Simulation summary

When C1 Ga1 Nb1 Zr1 in P3̄m1 (P3m1 chemical order, 0% hetero-pairs) is calculated with DFT-PBEsol, the volume is 15.3 Å3/atom.